First-principles data

| crystal | space group | case | functional | remark | result |
|---|---|---|---|---|---|
| gas-phase dissociative electron attachment e⁻ + Hf(NHMe)4 → Hf(NHMe)3⁻ + NHMe | - | - | PBE0-D3(BJ)//ωB97X-D3(BJ) | not checked against measurements | Eth (thermochemical, 0 K) 3.95 eV |
| the aqueous cleavage of the Si-N bond of SiF3-N(SiH3)2 (a cluster model of silicon nitride) by NH2OH (by its O) | - | 3 further explicit waters, etchant at 1 mol/L, associative path | r2SCAN-D4/SMD//B3LYP-D4 | this method missed its lab check; ωB97M-V's Si-N barriers are far below those from measured etch rates | Gibbs free energy barrier at 25 °C (largest rise from the reactants or any preceding minimum) 58.3 kJ/mol; per-bond log10 TST rate (rate in s⁻¹) for 1 M etchant at T = 25 °C 2.6 |
| V_O–H complex near the a-Al2O3/a-InGaZn4O7 interface | - | a-InGaZn4O7 side of interface 2, d = 0.2 Å | DFT (r2SCAN) | one site in one model; the passivant doesn't stay bonded at the defect; this method missed its lab check | O–H bond length in charge state +3 0.968 Å; harmonic O-H stretch frequency at charge +3 3710 cm-1; anharmonic ν(O-H), q = +3 3537 cm-1; harmonic vibrational frequency of the O-D stretch, charge +3 2701 cm-1; anharmonic O–D stretching-mode wavenumber (q = +3) 2608 cm-1 |
| F-43m SiGe containing 2.2×10²⁰ cm⁻³ of In_Ge defects (0.926% of Ge sites) | - | ordered alloy, periodically repeated neutral dopants, lattice constants fixed at the undoped r2SCAN values, no SOC | DFT (r2SCAN) | not checked against measurements | E_VBM − EF of the pure host at equal hole concentration with a homogeneous compensating background charge 0.137 eV |
| polar orthorhombic (Pca21) Hf0.5Zr0.5O2 with La on 6.25% of the cation sites and compensating vacancies on 1.56% of the O sites | - | stress-free, one quasi-random Hf15Zr15La2O63 cell, single domain, axis 1 the long one and 3 along the polarization as counted from fluorite | DFT-LDA | not checked against measurements | piezoelectric constant e33 -1.66 C/m²; piezoelectric constant e31 -1.18 C/m²; piezoelectric constant e32 -1.58 C/m²; piezoelectric constant e15 -0.18 C/m²; piezoelectric constant e24 0.69 C/m² |
| bare W(100) slab | - | one impact of a neutral 8 eV He atom, normal incidence, impact parameters 1.46 and 1.59 Å to two top-layer W atoms, slab at 0 K, depth measured from the topmost host atom, positive inward | r2SCAN molecular dynamics | one trajectory, not a mean | depth of the projectile at t = 0.7 fs -3.17 Å; depth of the projectile at t = 4 fs -2.52 Å; depth of the projectile at t = 7.4 fs -1.87 Å; depth of the projectile at t = 10.9 fs -1.23 Å; depth of the projectile at t = 14.9 fs -0.59 Å; depth of the projectile at t = 20.5 fs -0.03 Å |
| the first transition state in the aqueous cleavage of the Si-N bond of Si(NH2)3-N(SiH3)2 (a cluster model of silicon nitride) by water (helped by H2SO4) | - | 3 further explicit waters, etchant at 1 mol/L, its parts already together, associative path; at this point: Si-O forms | ωB97M-V/SMD//B3LYP-D4 | - | Wiberg bond order between the central Si and the leaving N 0.83; IAO charge on the central Si atom 1.74 e; IAO partial charge of the leaving nitrogen atom -1.32 e; Wiberg bond index of the forming Si–O bond 0.15 |
| C2 on Ru(0001) with 3.9 preadsorbed CN per nm² | - | lateral cell area: 1.02 nm² | rev-vdW-DF2 | - | closest C(ads)–Ru(surf) contact 2.04 Å; C–C bond length in the adsorbate 1.37 Å |
| amorphous Si3N4 film surface with NH2 and NH site densities of 4.3 and 4.3 nm⁻², respectively | - | bis(cyclopentadienyl)dimethylhafnium adsorbed on a full inhibitor layer of acetic acid (bound by AcOH + NH2* → C2H3O2* + NH3; 4.3 per nm²), slab cell with a surface area of 1.16 nm² | optB88-vdW//r2SCAN+rVV10 | not checked against measurements; one patch of a glass that a learned potential made; the slab has a lower form | ΔE_ads for the molecularly adsorbed state (negative = stable) -1.08 eV |
| monoclinic P21/c Hf0.5Zr0.5O2 with 9.38% cation-site Ni doping and 4.69% of O sites vacant for charge compensation | - | cell and ions relaxed to zero stress, single Zr15Hf14Ni3O61 SQS cell | r2SCAN+rVV10 | not checked against measurements | calculated band gap (counting any defect levels) 2.12 eV |
| the reaction CH3N* → CH2N* + H* on Si-terminated IrSi(011) (axes b < a < c) | - | - | optB88-vdW//rev-vdW-DF2 | the same calculation in rev-vdW-DF2 missed its lab check | forward activation barrier from the adsorbed reactant 0.52 eV |
| reaction Rh(acac)(cod)* → Rh(cyclo[CH2CH2CHCHCH2CHCHCH])(acac)* + H* on Rh(111) precovered with 10.2 Si per nm² | - | 1.57 nm² cell, acac: acetylacetonate, cod: 1,5-cyclooctadiene | r2SCAN+rVV10//rev-vdW-DF2 | the same calculation in rev-vdW-DF2 missed its lab check on clean surfaces' barriers; the barrier may be far too high, as the path may not begin at the reactant's lowest pose; the surface itself rearranges; only an estimate, as no saddle converged; the slab's lower magnetic state isn't used; it binds differently on the clean surface | transition-state destabilization relative to the clean surface, both energies referenced to the gas (positive = less stable) -0.27 eV |
| isolated slab with 6 metal-atom layers built from bulk ferroelectric Pca21 Hf0.5Zr0.5O2 in the (010) orientation | - | Ps along c, interleaved Hf and Zr atomic layers, double-sided HF adsorption, 2 per side per 27 Å² cell | r2SCAN+rVV10 | not checked against measurements | layer-resolved ECoN averaged over both slab faces, cation layer 1 from the surface 6.6; layer-resolved ECoN averaged over both slab faces, cation layer 2 from the surface 6.8; layer-resolved ECoN averaged over both slab faces, cation layer 3 from the surface 6.8 |
| gaseous CF2⁻ | - | doublet, anion of: difluorocarbene | ωB97X-D3(BJ) | - | C–F distance (center to ligand) 1.437 Å; angle subtended at C by two F atoms 100 degrees |
| nickel monosilicide | Pnma | randomly distributed C interstitials, 6.2 for every 100 sites of the host lattice, starting from the site picked by a density functional theory search | r2SCAN on PBEsol geometries | the interstitials may not be on their most stable site; a cell changed shape, which a film might not allow; not fully relaxed | Fermi-level DOS per atom 0.31 states/(eV atom) |
| bilayer α-In2Se3 (tetrahedral sides facing away from each other) sliding from AbBcA BaCcB to AbBcA CbAaC stacking | - | biaxial strain of +2%, stacking sequence read from the bottom up, capital letters denote anions | rev-vdW-DF2 | the same calculation in r2SCAN+rVV10 missed its lab check; sensitive to the choice of valence shells | shear soliton width (Frenkel-Kontorova model) 2.93 nm |